Calculated properties

When Ti2TaO2N in P-6m2 is calculated with r²SCAN, the atomic volume is 10.6 Å³ per atom.
When a substitutional Li impurity at the Mg site (Li_Mg) in chalcopyrite MgSnP2 is calculated with a hydrogen-like model (on r²SCAN's band mass) (remark: a hydrogen-like estimate), the defect acceptor level above the valence band edge is 0.05 eV and the distance of the deepest charge transition level from the closer band edge is 0.05 eV.
When Ta2SbO6F3 in I222 is calculated with GGA-PBEsol, the E_form is -2.54 eV atom⁻¹.
When a (001) slab of Nb2V2N5 in I41/a is calculated with r²SCAN, the surface energy σ is 1.11 J m⁻².
We ran r²SCAN on Mg2Fe3Ni9P7 in P-6 and found that its energy relative to competing phases is -3 meV per atom and its N(EF) is 0.46 per eV per atom.
When Cs2CaZrO4 in Pbcm (no spin) is calculated with r²SCAN+rVV10, the crystallographic density Dx is 5.49 g cm⁻³ and the energy of cohesion is 5.42 eV atom⁻¹.
We ran G0W0 with spin-orbit coupling on ordered AlSb0.5As0.5 in P-4m2 and found that its calculated electronic band gap is 1.45 eV.
When a (01-14) slab of KSc3Zr2S6 in P-3m1 is calculated with r²SCAN, the surface energy σ is 0.52 J m⁻².
When orthorhombic magnesium silicon nitride is calculated with r²SCAN+rVV10, the magnetization M is 0.00 μ_B/atom.
We ran r²SCAN on a (02-21) slab of Cu3MoAsSe3 in R3m (remark: may be polar) and found that its surface energy σ is 0.67 J m⁻².
We ran r²SCAN on interstitial H in PtCu2Be8Zn in R3m and found that its change in the cell's net magnetic moment due to a single hydrogen interstitial is 0.00 μ_B.
We ran r²SCAN+D4 on Ga2SbSe2 in R-3m and found that its crystallographic density Dx is 5.10 g cm⁻³ and its energy relative to competing phases is 42 meV per atom.
We ran r²SCAN on LiNb6In2B3Bi2 in P-3m1 and found that its crystallographic density Dx is 8.35 g cm⁻³, its energy relative to competing phases is 80 meV per atom, its energy of cohesion is 5.26 eV atom⁻¹ and its N(EF) is 0.47 per eV per atom.
We ran GGA-PBEsol on Ca12Si3O16(OH)4 in P4/n and found that its atomic volume is 12.0 Å³ per atom.
We ran HSE on ordered BiHf2.5Ti8.5O24 in P1 and found that its calculated electronic band gap is 2.16 eV.
When Mn8Sb15AsO33 in Pm is calculated with r²SCAN+U, the crystallographic density Dx is 5.17 g cm⁻³ and the energy relative to competing phases is 31 meV per atom.
When GaAl2Sb3 in Cc is calculated with r²SCAN+rVV10, the atomic volume is 28.9 Å³ per atom.
When Y16CdSi11 in P-4 is calculated with r²SCAN, the incompressibility is 71 GPa.
We ran r²SCAN on a (010) slab of TaPt5 in Cmmm and found that its work function Φ is 4.89 eV.
We ran r²SCAN+rVV10 on In3N2 in P3m1 and found that its atomic volume is 17.8 Å³ per atom.
When KHf8C2N8 in P2/m is calculated with r²SCAN, the magnetization M is 0.00 μ_B/atom.
When MgV2Si4O10(OH)F in P1 is calculated with r²SCAN+U, the E_form is -2.85 eV atom⁻¹.
We ran r²SCAN on Ti2Pt2AlSb in I-42d and found that its incompressibility is 151 GPa.
We ran r²SCAN on Mn6Si2B in P-62m and found that its largest atom-resolved magnetic moment is 3.05 μ_B, its μ_0M_s is 1.92 T, its abs(P(EF)) is 1 % and its energy of the lowest non-ferromagnetic order relative to the ferromagnetic state is 32 meV per magnetic atom.
When Ca3GeSe3S in R3m is calculated with r²SCAN+rVV10, the crystallographic density Dx is 3.95 g cm⁻³, the energy relative to competing phases is 59 meV per atom and the energy of cohesion is 4.53 eV atom⁻¹.
We ran r²SCAN+rVV10 on CuGaGe2P4 in Pc and found that its modulus of rigidity (G) is 60 GPa and its modulus of elasticity in tension is 149 GPa.
We ran GGA-PBEsol on Zr2SbN2 in P-3m1 and found that its atomic volume is 16.5 Å³ per atom.
When the (11-20) surface of Mg2Mo3O8 in P63mc is calculated with r²SCAN+U, the surface energy σ is 1.49 J m⁻².
When CsCl-type MgTl is calculated with r²SCAN, the incompressibility is 41 GPa.
We ran r²SCAN+rVV10 on AgBeAlSe3 in P21 and found that its calculated electronic band gap is 2.60 eV.
When a neutral V vacancy in LiMg4AlV4O10 in P-1 is calculated with r²SCAN+U, the vacancy-induced change in total magnetic moment is 1 μ_B.
We ran r²SCAN+rVV10 on NaLi2Ba3Lu2YO9 in C2221 and found that its magnetization M is 0.00 μ_B/atom.